Calculated properties

RPBE on r²SCAN geometries gives Ga_Os at the (0001) I2 stacking fault in osmium (space group #194) (remark: not checked against measurements; the reference site may not be converged) a segregation energy at the site closest to the fault plane (negative = bound) of -0.594 eV.
r²SCAN-D4//ωB97X-D3(BJ) predicts that gaseous Hf(MeCp)(NMe2)2⁻ (singlet, anion of: bis(dimethylamido)(methylcyclopentadienyl)hafnium) (remark: more diffuse functions might bind the anion more) has an electronic energy of the triplet state with respect to the singlet state of 0.25 eV.
transition-state theory on rev-vdW-DF2//r²SCAN+rVV10 (no better than guessing on published processes) predicts that the initial uptake of pentakis(dimethylamido)tantalum after the inhibitor butanethiol (100 Pa; a full layer wherever it stays) on pristine Cu(111) compared to a-SiO2 with a surface OH density of 4.1 per nm² (p_precursor = 10 Pa) (remark: this method missed its lab check on sticking probabilities; first steps on ideal surfaces, not a film's selectivity; one patch of a glass that a learned potential made; the limits are for a further step that takes 1 s or no time; the slab has a lower form; this approach missed its lab check on selectivity; uptake on Cu(111) is rough) has a lower limit of log_10[R_uptake(Cu(111))/R_uptake(SiO2)] at 150 °C of -44.9, a lower limit of log_10[R_uptake(Cu(111))/R_uptake(SiO2)] at 250 °C of -39.9, an upper limit of log10 of the uptake rate on Cu(111) over that on SiO2 at 150 °C of -35.0 and an upper limit of log10 of the uptake rate on Cu(111) over that on SiO2 at 250 °C of -29.4.
r2SCAN predicts that a substitutional nitrogen impurity (N_O) in low-density (5.24 g cm⁻³) amorphous InGaZnO4 (first shell of the O site before the defect is introduced: Ga at 1.83 Å, Zn at 1.98 Å, In at 2.05 Å) (remark: a learned potential made the glass; not checked against measurements, and a related check on crystals missed; a single hole may be bound too weakly; one site in one model; the holes would rather be in the valence band) has a (+/0) CTL below the CBM of 1.69 eV and a (+/0) CTL above the VBM of -0.34 eV.
HSE06 predicts that an Al interstitial (Al_i) in α-trisilicon tetranitride (space group #159) (remark: a lower state may be missing; this method missed its lab check) has a highest stable charge state of 3 e and a lowest thermodynamically stable charge state of -3 e.
r2SCAN predicts that an O atom (bonded to 2 In and 2 Zn; 2.78 Å from the defect) at an O vacancy (charge 0; the missing O was bonded to 2 In and 2 Zn; nearest metals In at 1.7 Å, Zn at 2.3 Å, In at 2.5 Å, Zn at 2.6 Å and Zn at 3.1 Å) in amorphous In-Zn oxide (In:Zn = 1:3) (remark: not checked against measurements; a learned potential made the glass; it may ionize in a larger cell; includes a lasting rearrangement of the glass; with the core hole its sign may differ) has an initial-state ΔBE(O 1s) vs. the O mean in the defect-free film of 0.16 eV and an initial-state contribution to the O 1s binding energy shift, referenced to the same atom with no defect present of 0.10 eV.
r²SCAN+rVV10 on rescaled rev-vdW-DF2 geometries predicts that Ga_Rh in RhAl(110) (Al/Rh-terminated, site depth 2.3 Å) (remark: the same calculation in rev-vdW-DF2 missed its lab check on pure metals) has a substitutional impurity formation energy (μ_Ga set by gaseous GaH3 minus 3/2 H2, μ_Rh by bulk solid Rh) of 0.83 eV and a ΔE_seg (this site minus the equivalent site at 4.3 Å depth) of -0.80 eV.
r²SCAN on rescaled PBEsol geometries gives brittle cleavage along a (110) sheet of Ge solutes occupying Fe lattice sites in elemental iron (space group #229) (Γ_Ge = 4.55 nm⁻² (1 per 4 primitive 2D cells), cell charge q = 0, cleaved between atomic planes spaced by 1.97 Å) (remark: not checked against measurements) a change in rigid work of separation per Ge atom relative to the pure crystal of -0.91 eV, an ideal cleavage strength (rigid separation, estimated at the opening where the PBEsol stress peaks) of 30.8 GPa and a peak traction change Δσ_max/σ_max,0 relative to the pure crystal (estimated at the PBEsol peak opening) of -6.8 %.
r2SCAN predicts that nickel monosilicide (space group #62) (structure type MnP, b < a < c, shear plane (100), shear direction [010], all other σ_ij = 0) has a strain along the plane normal under 1.4% shear of 0.0 %, a strain along the plane normal under 3.5% shear of 0.2 %, a strain along the plane normal under 7% shear of 0.8 %, a strain along the plane normal under 10.5% shear of 2.0 %, a strain along the plane normal under 10.9% shear of 2.2 % and a strain along the plane normal under 11.4% shear of 4.8 %.
rev-vdW-DF2//r²SCAN+rVV10 predicts that the reaction O-Hf(NMe2)3* + O → O-Hf(NMe2)2(NMeCH2)* + OH (hydrogen abstraction by a radical; following O-H* + Hf(NMe2)4 → O-Hf(NMe2)3* + HNMe2; the grafted Hf is bonded to two O of the surface) on hydroxylated monoclinic HfO2(-111) with 2.3 terminal and 2.3 bridging OH/nm² (lateral cell area of 1.31 nm²) (remark: not checked against measurements) has an energy change on going from the separated reactants to the separated products of -0.84 eV and an energy change from the separated reactants to the separated products, at the energetically preferred site found of -0.95 eV.
r²SCAN on r²SCAN+rVV10 geometries gives a C atom (bonded to 2 H, C and S) of intact adsorbed HexSH on TiN(100) (clean surface) (coverage = 0.86/nm2) a Bader charge on C in the ground state of -0.04 e.
HSE06 gives Ti on W's site in 2H-WS2 (space group P63/mmc) (with the pure elements as reservoirs) (remark: a hybrid suits this metal reservoir poorly; not checked against measurements) an E_form (E_F at midgap) of -1.26 eV, a most stable charge state with the Fermi level at midgap of -1 e, an E_f(q = 0, E_F = E_VBM) of -0.70 eV, an E_f(q = -1, E_F = E_VBM) of -0.46 eV and an E_f(q = -2, E_F = E_VBM) of 0.35 eV.
CCSD(T)//ωB97X-D3(BJ) gives gaseous NEt2 (name: diethylaminyl radical) (remark: not checked against measurements; spin-contaminated) an ionization energy without geometry relaxation of 9.34 eV.
rev-vdW-DF2 predicts that H* on Ir(111) with 6.8 pre-adsorbed CN* per nm² (lateral cell area: 1.03 nm²) (remark: this method missed its lab check on clean surfaces; the layer rearranges into a higher form than its reference, and a lower one may exist; the search may have missed a lower arrangement of the layer) has a formation energy relative to H2(g) of -0.19 eV and a shift in adsorption energy vs. the clean surface (positive if weaker) of 0.31 eV.
r²SCAN+rVV10 gives HfCl4 adsorbed on a full inhibitor layer of acetylacetone (enol) (bound by Hacac + OH* → C5H7O2* + H2O; 3.1 per nm²) on non-crystalline Ta2O5 with 4.7 surface OH groups per square nanometer (slab cell with a surface area of 1.27 nm²) (remark: not checked against measurements; one patch of a glass that a learned potential made; the slab has a lower form) a molecular adsorption energy, E(surface + molecule) − E(surface) − E(molecule) of -1.88 eV.
r²SCAN-D4//ωB97X-D3(BJ) gives the dipolar dissociation (DD) channel e⁻ + ScCl3(AsH3) → Cl⁻ + [ScCl2(AsH3)]⁺ + e⁻ (gas phase) (remark: not checked against measurements) an E_th (thermochemical, 0 K) of 7.96 eV.